Computed values

compound & symmetry & system & method & remark & energy of substitution [eV] \\
\hline
hexagonal MoSSe & P-6m2 & Sb_Se defect (site 2 of 2), 1/12 substitution & LDA & doubtful: it includes the strain energy of another functional's geometry & 2.0 \\
trigonal SnSi5 (tin silicide) & P3m1 & As_Sn defect, 1/4 substitution & GGA-PBEsol & - & -0.2 \\
TaWMo2 & Fm-3m & Ag substituting for Mo, 1 in 16 & LAK & doubtful: it includes the strain energy of another functional's geometry & 2.6 \\
trigonal ordered SbTe0.5Se0.5 & P3m1 & Cl_Te defect (site 2 of 3), 1/9 substitution & PBE+D3(BJ) & doubtful & -0.1 \\
orthorhombic CaZnF4 (calcium zinc fluoride) & Cmmm & Al_Ca defect, 1/4 substitution & GGA-PBEsol & - & 2.9 \\
Ga4Al4As3Sb5 & P1 & P substituting for Sb (site 5 of 5), 1 in 10 & GGA-PBEsol & doubtful: it includes the strain energy of another functional's geometry & -0.8 \\
tetragonal ordered Mg0.25Cd0.5Zn0.25Se & I-4 & Na_Mg defect, 1/4 substitution & PET-OMAD-S+D3(BJ) (machine-learned potential) & - & 1.5 \\
A-type Y2O3 & - & As_O defect (6-fold site), +1% (0001) epitaxial strain, dopant fraction 1/18 & SevenNet-0+D3(BJ) (machine-learned potential) & - & 6.0 \\